Calculated properties

When La2C2N4ClF (Pm, No. 6) is calculated with r²SCAN, the static k value is 13.6.
When CsLiZnTe2 (I-4m2, No. 119) is calculated with r2SCAN+D3(BJ), the static k value is 9.6.
When La2Pd2O5 (P4_2/m, No. 84) (+4.5% shear strain between [001] and [110]) is calculated with r²SCAN, the static k value is 17.7.
As measured, BaO (Fm-3m) has a static permittivity of 34 (at 248 and 333 K, 600 MHz). We ran PBEsol on BaO (F-43m, No. 216) and found that its static k value is 9.5.
We ran PBEsol on B8P3As4Sb (Pm, No. 6) (remark: doubtful) and found that its static k value is 10.2.
When NaLi2TaO4 (C2/m) is calculated with r²SCAN (remark: doubtful: two programs disagree under PBEsol), the static k value is 39.2.
We ran PBEsol on Be8SeO7 (P3m1) and found that its static k value is 9.2.
When MgCdZn3S5 (R3m, No. 160) (-2% uniaxial strain along [1-100]) is calculated with PBEsol, the static k value is 8.7.
We ran r²SCAN on Al3GaS6 (P1, No. 1) and found that its static k value is 8.2.
When Ba2ZnF6 (P-3m1, No. 164) (+0.75% uniaxial strain along [0001]) is calculated with PBEsol, the static k value is 16.3.
We ran PBEsol on InGa6N7 (R3m, No. 160) (remark: doubtful) and found that its static k value is 11.5.
When RhAsSe (Pca2_1, No. 29) is calculated with PBEsol, the static k value is 25.7.
We ran PBEsol on KAlSiO4 (I-4, No. 82) (+3.6% biaxial strain in the (110) plane) and found that its static k value is 6.6.
We ran PBEsol on MgCdZn2Te4 (R3m, No. 160) (remark: doubtful) and found that its static k value is 10.8.
We ran r²SCAN on AlIn2AuO6 (P-1, No. 2) and found that its static k value is 22.4.
We ran r²SCAN on Cd2Zn3S2Se3 (Imm2, No. 44) (-2.25% uniaxial strain along [010]) and found that its static k value is 9.5.